Computed values

| Formula | Symmetry | Case | Theory | Remark | Result |
|---|---|---|---|---|---|
| holmium aluminate perovskite | - | - | r2SCAN meta-GGA | - | isochoric specific heat at 298 K 0.375 J/(g K) |
| BiScSe3 | P21/m | holes | HSE06+SOC | - | Seebeck coefficient at 600 K (doping 1e+18 per cm³) 540 μV/K; Seebeck coefficient at 600 K (doping 1e+19 per cm³) 342 μV/K; Seebeck coefficient at 600 K (doping 1e+20 per cm³) 152 μV/K; Seebeck coefficient at 600 K (doping 1e+21 per cm³) 47 μV/K |
| barium zinc niobate | P-3m1 | conduction electrons | r2SCAN+SOC | - | Seebeck coefficient at 600 K (doping 1e+18 per cm³) -711 μV/K; Seebeck coefficient at 600 K (doping 1e+19 per cm³) -514 μV/K; Seebeck coefficient at 600 K (doping 1e+20 per cm³) -327 μV/K; Seebeck coefficient at 600 K (doping 1e+21 per cm³) -168 μV/K |
| RbAuF6 | R-3 | conduction electrons | HSE06+SOC | The electrons are so heavy that they may hop rather than move in bands, which the calculation assumes | highest power factor over relaxation time (300 K) 18 ×10¹⁰ W/(m K² s); highest power factor over relaxation time (600 K) 15 ×10¹⁰ W/(m K² s); highest power factor over relaxation time (900 K) 11 ×10¹⁰ W/(m K² s) |